Simulation summary

one Se atom on free-standing graphene with a divacancy whose 4 rim atoms each carry one H, at its landing spot on the sheet by r²SCAN+rVV10 -> harmonic wavenumber of the guest with the sheet held still (highest mode) 226 cm-1, harmonic wavenumber of the guest with the sheet held still (2nd highest mode) 113 cm-1, harmonic wavenumber of the guest with the sheet held still (3rd highest mode) 106 cm-1